[r²SCAN] Ti₃Ge (titanium germanide) in Pm-3m: average Bader charge of Ti = 0.63 e, average Bader charge of Ge = -1.90 e
[r²SCAN] intermetallic ScNbZn₄ in F-43m: average Bader charge of Sc = 1.46 e, average Bader charge of Nb = 0.45 e, average Bader charge of Zn = -0.48 e
[r2SCAN+U+rVV10] TlNiBr3 in Pnma: average Bader charge of Tl = 0.69 e, average Bader charge of Ni = 1.02 e, average Bader charge of Br = -0.57 e
[r2SCAN+rVV10] RbSb3Se5 in P21/c: average Bader charge of Rb = 0.82 e, average Bader charge of Sb = 0.95 e, average Bader charge of Se = -0.73 e
[r²SCAN] intermetallic SrPd₆Pt₆ in Immm: average Bader charge of Sr = 1.46 e, average Bader charge of Pd = 0.03 e, average Bader charge of Pt = -0.27 e
[r²SCAN] Sr₄Rh₂ZrO₉ (strontium rhodium zirconium oxide) in P321: average Bader charge of Sr = 1.61 e, average Bader charge of Rh = 1.21 e, average Bader charge of Zr = 2.48 e, average Bader charge of O = -1.26 e
[r²SCAN] LiAgBaF6 in P312: average Bader charge of Li = 0.92 e, average Bader charge of Ag = 1.58 e, average Bader charge of Ba = 1.77 e, average Bader charge of F = -0.71 e
[r²SCAN] Y12Co6Sn in Im-3: average Bader charge of Y = 1.25 e, average Bader charge of Co = -1.87 e, average Bader charge of Sn = -2.41 e
[r²SCAN] La2ScGaO6 in P21/c: average Bader charge of La = 2.14 e, average Bader charge of Sc = 2.06 e, average Bader charge of Ga = 1.99 e, average Bader charge of O = -1.39 e
[r²SCAN] intermetallic TaAu₈ in I4/mmm: average Bader charge of Ta = 1.39 e, average Bader charge of Au = -0.17 e
[r²SCAN] intermetallic Ba₇Mg₂Au₂ in Cmmm: average Bader charge of Ba = 0.92 e, average Bader charge of Mg = -1.31 e, average Bader charge of Au = -1.92 e
[r2SCAN+rVV10] Li₂Hf(BO₃)₂ in P-3: average Bader charge of Li = 0.91 e, average Bader charge of Hf = 2.80 e, average Bader charge of B = 2.41 e, average Bader charge of O = -1.57 e
[r²SCAN] CaMgAuAl in Cmc21: average Bader charge of Ca = 1.36 e, average Bader charge of Mg = 1.36 e, average Bader charge of Au = -3.01 e, average Bader charge of Al = 0.29 e
[r2SCAN+U] MnCr2MoO8 in Cmmm: average Bader charge of Mn = 2.03 e, average Bader charge of Cr = 2.01 e, average Bader charge of Mo = 2.72 e, average Bader charge of O = -1.10 e
[r²SCAN] Na₂ScSbS₄ in Imma: average Bader charge of Na = 0.86 e, average Bader charge of Sc = 1.88 e, average Bader charge of Sb = 1.33 e, average Bader charge of S = -1.23 e
[r²SCAN] intermetallic Sc₅Ga₆Al in Immm: average Bader charge of Sc = 1.35 e, average Bader charge of Ga = -1.13 e, average Bader charge of Al = 0.06 e
[r²SCAN] Fe2MnGe in F-43m: average Bader charge of Fe = 0.06 e, average Bader charge of Mn = 0.43 e, average Bader charge of Ge = -0.54 e
[r²SCAN] intermetallic CaLa₅In₃ in P-62m: average Bader charge of Ca = 1.20 e, average Bader charge of La = 0.92 e, average Bader charge of In = -1.93 e
[r²SCAN] Zr₂CoIrAs₂ (zirconium cobalt iridium arsenide) in Pm: average Bader charge of Zr = 1.65 e, average Bader charge of Co = -0.65 e, average Bader charge of Ir = -1.27 e, average Bader charge of As = -0.69 e
[r2SCAN+rVV10] PS₂F in Pnna: average Bader charge of P = 1.98 e, average Bader charge of S = -0.58 e, average Bader charge of F = -0.82 e
[r²SCAN] intermetallic CaCu₆Sn₂ in P4/mmm: average Bader charge of Ca = 1.40 e, average Bader charge of Cu = -0.09 e, average Bader charge of Sn = -0.44 e
[r²SCAN] Sc2IrPtGa4 in Amm2: average Bader charge of Sc = 1.63 e, average Bader charge of Ir = -1.76 e, average Bader charge of Pt = -1.72 e, average Bader charge of Ga = 0.06 e
[r²SCAN] Ti3Te in P21/m: average Bader charge of Ti = 0.48 e, average Bader charge of Te = -1.44 e
[r²SCAN] BaGe₇P₁₂ in R-3: average Bader charge of Ba = 1.52 e, average Bader charge of Ge = 0.57 e, average Bader charge of P = -0.46 e